DFT results

We ran LDA on monoclinic AlLa2LuO6 [C2/m] (ε_[001] = -1.6%, uniaxial) and found that its electron band mass is 0.99 mₑ. We ran PBE on rhombohedral IGZO (InGaZnO4) [R3m] (ε_[0001] = +1.5%, uniaxial) and found that its electron band mass is 0.19 mₑ. As measured, unstrained InGaZnO4 (amorphous) has an electron mass of 0.34 m_e. When α-NaAlO2 [R-3m] (-1.2% biaxial strain in the (0001) plane) is calculated with PBE+D3, the electron band mass is 0.39 mₑ. When cubic AsSbSr3 [Pm-3m] (P = 2 GPa) is calculated with PBEsol+D3(BJ), the electron band mass is 0.04 mₑ. When HfGeO4 [Pmn21] is calculated with PBEsol, the electron band mass is 0.63 mₑ. When tetragonal lead scandium tantalate (Pb2ScTaO6) [P4/mmm] (P = 4 GPa) is calculated with r²SCAN (remark: doubtful), the electron band mass is 0.47 mₑ. We ran rSCAN on tetragonal K2NbO6Ta [P4/mmm] (P = 8 GPa) (remark: doubtful) and found that its electron band mass is 0.42 mₑ. We ran LDA on monoclinic GeO4Si [C2] (ε_[001] = -1%, uniaxial) and found that its electron band mass is 0.62 mₑ. When monoclinic Ge5N8Sn [Pm] is calculated with rSCAN, the electron band mass is 0.21 mₑ. When a freestanding sheet of Ge4S7Se is calculated with PBE, the electron band mass is 0.29 mₑ. When tetragonal AsIn4P3 [I-42m] is calculated with r²SCAN, the electron band mass is 0.06 mₑ. When tetragonal InN3ScY [I4mm] (-1% (100) biaxial strain) is calculated with rev-vdW-DF2 (remark: doubtful), the electron band mass is 0.29 mₑ. When a freestanding sheet of MgO8Sn6Zn (isotropic in-plane strain of +4%) is calculated with r²SCAN, the electron band mass is 0.51 mₑ. When orthorhombic N2OTi2 [Cmc21] is calculated with optB86b-vdW, the electron band mass is 0.94 mₑ. We ran PBE on tetragonal HfO8TiZr2 [I-42m] (ε_[001] = -0.8%, uniaxial) (remark: doubtful) and found that its electron band mass is 2.93 mₑ. We ran optB88-vdW on double perovskite Cs2CuBiCl6 [Fm-3m] (at 2 GPa) and found that its electron band mass is 0.39 mₑ. When hexagonal C2SiTi [P63mc] (under biaxial strain of -3% in the (0001) plane, other dimensions fixed) is calculated with PBE, the electron band mass is 0.32 mₑ. We ran vdW-DF-C09 on rhombohedral HfO2Sr [R3m] (remark: doubtful) and found that its electron band mass is 0.88 mₑ. When tetragonal Nb2O10SbTa [P4mm] is calculated with PBEsol, the electron band mass is 0.38 mₑ. We ran PBEsol on tetragonal zirconium oxysulfide [P4/nmm] (-3.6% (110) biaxial strain) and found that its electron band mass is 0.38 mₑ. When orthorhombic Al3As2Ga2P3 [Imm2] is calculated with PBE (remark: doubtful), the electron band mass is 0.38 mₑ. When tetragonal Cl2CuF2Y [P4mm] is calculated with r²SCAN+rVV10, the electron band mass is 0.45 mₑ. When calcium-ferrite-type CaCo2O4 (ε_[100] = +1%, uniaxial) is calculated with PBEsol, the electron band mass is 1.50 mₑ. When tetragonal CGeSi2 [I-42d] (+2% (001) biaxial strain) is calculated with r²SCAN, the electron band mass is 0.27 mₑ. When hexagonal MoO4W [P-6m2] (-1% (0001) biaxial strain) is calculated with PBE+D3(BJ), the electron band mass is 0.65 mₑ. When trigonal GeO8Ti3 [P312] (uniaxial strain ∥ [0001]: -4.5%, transverse dimensions constant) is calculated with LDA, the electron band mass is 1.69 mₑ. We ran PBE on orthorhombic Mg2SeTe3Zn2 [Fmm2] and found that its electron band mass is 0.13 mₑ. We ran PBEsol on rhombohedral Ge4N8SiSn [R3m] and found that its electron band mass is 0.21 mₑ. We ran r²SCAN on rhombohedral AsNa3Se3 [R3c] and found that its electron band mass is 0.94 mₑ. We ran PBE on orthorhombic NbO8Sc2Ta [Immm] and found that its electron band mass is 1.00 mₑ. When orthorhombic Hf3S8Zr [Pmm2] is calculated with PBE, the electron band mass is 0.50 mₑ. We ran RPBE on rhombohedral AgF2Li [R-3m] (uniaxial strain ∥ [1-100]: -3%, transverse dimensions constant) and found that its electron band mass is 1.06 mₑ.